| Compound | Space group | Theory | Result |
|---|---|---|---|
| Ga2GeSe | I-42d | DFT-r2SCAN | pressure coefficient of the highest-frequency mode 5.2 cm-1/GPa; Grüneisen constant of the highest-frequency vibration 1.04; minimum phonon Gruneisen parameter with a low-frequency cutoff of 50 cm-1 -0.9; K 60 GPa |
| In2AlP3 | No. 119 | DFT-r2SCAN | pressure coefficient of the highest-frequency mode 5.4 cm-1/GPa; Grüneisen constant of the highest-frequency vibration 0.99; minimum phonon Gruneisen parameter with a low-frequency cutoff of 50 cm-1 -1.0; K 75 GPa |
| ErPt2Si2 | No. 129 | DFT-r2SCAN | pressure coefficient of the highest-frequency mode 5.6 cm-1/GPa; Grüneisen constant of the highest-frequency vibration 2.29; minimum phonon Gruneisen parameter with a low-frequency cutoff of 50 cm-1 1.4; K 168 GPa |
| Fe2CuGe2 | No. 51 | DFT-r2SCAN | pressure coefficient of the highest-frequency mode 4.6 cm-1/GPa; Grüneisen constant of the highest-frequency vibration 1.58; minimum phonon Gruneisen parameter with a low-frequency cutoff of 50 cm-1 1.0; K 118 GPa |
| Lu3AlO6 | No. 36 | DFT-r2SCAN | pressure coefficient of the highest-frequency mode 4.6 cm-1/GPa; Grüneisen constant of the highest-frequency vibration 0.99; minimum phonon Gruneisen parameter with a low-frequency cutoff of 50 cm-1 0.65; K 165 GPa |
| CaCuF4 | No. 140 | DFT-r2SCAN | pressure coefficient of the highest-frequency mode 5.7 cm-1/GPa; Grüneisen constant of the highest-frequency vibration 0.97; minimum phonon Gruneisen parameter with a low-frequency cutoff of 50 cm-1 -0.8; K 87 GPa |
| CdGaSbSe | No. 160 | r²SCAN+rVV10 | pressure coefficient of the highest-frequency mode 5.6 cm-1/GPa; Grüneisen constant of the highest-frequency vibration 1.34; minimum phonon Gruneisen parameter with a low-frequency cutoff of 50 cm-1 1.1; K 54 GPa |
| Ba(OH)2·H2O | Pmc21 | r²SCAN+rVV10 | pressure coefficient of the highest-frequency mode 4.7 cm-1/GPa; Grüneisen constant of the highest-frequency vibration 0.05; K 39 GPa |